- Cmc2₁ Cs₂Se₃(110) covered by R-3m Pt₂Te₃(0001): r2SCAN+rVV10 (remark: this method failed a lab check: work of separation) W_sep 0.29 J/m²
- P63/mmc Mg(10-10) on Pnma Sr2Si(100): r2SCAN+rVV10 (remark: this method failed a lab check: work of separation) W_sep 0.95 J/m²
- Si(111) covered by Y₃Si₅, with segregated Zr: r2SCAN with HSE06 band edges (remark: this method failed its lab check) Schottky barrier to the conduction band 0.14 eV, Schottky barrier to the valence band 0.98 eV
- Fm-3m PbS(111) covered by C2/m In₂Si₂O₇(010): r2SCAN+rVV10 W_sep 1.09 J/m², shortest film–substrate distance 2.31 Å, interfacial dipole shift 0.66 eV
- interface of Al₀.₁₂₅Ga₀.₈₇₅As₀.₈₇₅P₀.₁₂₅ with In₀.₃₁₂₅Al₀.₆₈₇₅As on a (110) Al₀.₅Ga₀.₅As substrate: HSE06+SOC conduction-band offset (second layer minus the first layer) -0.012 eV, valence-band offset (first layer minus the second layer) 0.092 eV, calculated band gap Eg of the first layer 1.497 eV, calculated band gap Eg of the second layer 1.578 eV
- Fm-3m Cu(111) covered by Fm-3m MgO(100): r2SCAN+rVV10 (remark: this method missed its lab check) bulk static dielectric constant of the film material along the film normal 9.38, optical dielectric constant of the film's bulk crystal along the film normal 3.01
- Cmcm BaPdS₂(110) covered by Pm-3m CuAu₃(111): r2SCAN+rVV10 shortest film–substrate distance 2.33 Å, interfacial dipole shift 1.92 eV
- Pm-3m SrTiO₃(100) with a R-3c LaAlO₃(01-12) overlayer, coincidence cell 3: r2SCAN+rVV10 (remark: this method missed its lab check) valence-band offset (film minus the substrate) 0.39 eV, conduction-band offset (film minus the substrate) 2.43 eV [measured: the interface of SrTiO3 with LaAlO3: valence band offset = 0.15 eV (LaAlO3's edge is the higher)]
- GaAs(110) covered by RhAs: r2SCAN with HSE06 band edges (remark: this method failed its lab check) Schottky barrier to the conduction band 0.58 eV, Schottky barrier to the valence band 0.65 eV
- I4/m Nb5Te4(100) on Fd-3m TiW(110) [bcc (110)]: r2SCAN+rVV10 W_sep 1.30 J/m², shortest film–substrate distance 2.66 Å, junction contact potential -0.53 eV
- monolayer SnS2 on Y(10-10): r2SCAN+rVV10 with HSE06 band edges (remark: the sheet didn't stay whole; this method failed a lab check: a barrier's change between two contacts, against spectra) Schottky barrier to the conduction band 0.118 eV, Schottky barrier to the valence band 2.346 eV
- GaSb(110) covered by Sn: r2SCAN with HSE06 band edges (remark: this method failed a lab check: a barrier's change between two contacts on one III–V crystal; this method failed a lab check: a barrier's change between two nitrides or other such compounds on Si or Ge) Schottky barrier to the conduction band 0.40 eV, Schottky barrier to the valence band 0.14 eV
- R-3m B₆As(10-11) covered by Pm-3m TaIr₃(110): r2SCAN+rVV10 shortest film–substrate distance 2.16 Å, interfacial dipole shift -0.96 eV
- R-3c AlF₃(01-12) with a Pnma Mg₂SiO₄(010) overlayer: r2SCAN+rVV10 with HSE06 band edges valence-band offset (film minus the substrate) 3.22 eV, conduction-band offset (film minus the substrate) -0.75 eV
- interface of MgS₀.₉₃₇₅Te₀.₀₆₂₅ with ZnSe on a (001) GaAs substrate: HSE06+SOC conduction-band offset (second layer minus the first layer) -0.492 eV, valence-band offset (first layer minus the second layer) -0.821 eV, calculated band gap Eg of the first layer 3.631 eV, calculated band gap Eg of the second layer 2.318 eV
- I-42m Ag2ZnSnS4(001) on Ia-3 Mg3P2(100): r2SCAN+rVV10 with HSE06 band edges valence-band offset (film minus the substrate) -0.13 eV, conduction-band offset (film minus the substrate) -1.04 eV